Simulation summary

AgCuAl₃ in No. 107, (110) surface plane, 5.9 Å thick by r²SCAN → near-Fermi-level density of states (DOS, window half-width ≈ 0.2 eV) 0.471 states/eV per atom
Co₅Cu₃ in No. 42, neutral cobalt antisite on the copper site (Co_Cu) (site 2 of 2), Co-rich environment, 32 atoms per supercell by PBEsol → defect formation energy 0.09 eV
Ti6GaSn2 in P31m, neutral Sn-on-Ti antisite (11-fold site), 27-atom cell, from the pure elements by SCAN+rVV10 (remark: doubtful: it includes the strain energy of another functional's geometry) → defect formation energy 1.55 eV
ordered In₀.₆Ga₀.₄As₀.₂Sb₀.₈ in No. 44 by MACE-MPA-0+D3(BJ) (machine-learned potential) → volume per atom 31.1 A^3/atom
dehydroxylated pyrophyllite (Al₂Si₄O₁₁), two-dimensional crystal, thickness 1 layer by rVV10 → calculated minimum direct energy gap 4.150 eV
Sr₂TiRuO₆ in No. 225 by HSE06 → volume per atom 11.9 A^3/atom
MgPb₃S₄ in No. 166, (112̄0) surface plane, 4.0 Å thick by PBEsol → calculated minimum direct energy gap 2.405 eV
TaWRu₆ in No. 123 by r²SCAN → cell parameter a 3.851 Å, lattice constant c 7.712 Å
ZrP₂O₆F₂ in No. 164, two-dimensional crystal, thickness 1 layer by r2SCAN-L (remark: doubtful: it includes the strain energy of another functional's geometry) → ΔH_f -2.77 eV/atom
K₂Cu₃Ge₅O₁₄ in No. 2, neutral oxygen vacancy (V_O) (site 1 of 7), 48-atom host supercell by r²SCAN (remark: doubtful) → calculated largest spacing between adjacent energy levels near the Fermi level 0.573 eV, calculated HOMO-LUMO gap 0.295 eV
Y₃PSb₂ in No. 12 by HSE06 → volume per atom 27.1 A^3/atom
ordered Ge₃Sn₀.₅Si₁.₅C₃ in No. 6 by HSE06 → calculated energy band gap 0.91 eV
TaSn₃SSe₇ in No. 6 by HSE06+D3(BJ) → near-Fermi-level density of states (DOS, window half-width ≈ 0.4 eV) 0.123 states/eV per atom
ordered Ge₁.₅Si₁.₅C in No. 6 by r²SCAN → ⟨d_NN⟩ for Ge 2.071 Å
SrCaWO5 in P1 by r²SCAN → elastic Debye temperature θ_D 292.8 K
ordered AgAlS₀.₅Se₁.₅ in No. 5, (100) surface plane, 16.3 Å thick by r²SCAN → electron affinity 4.52 eV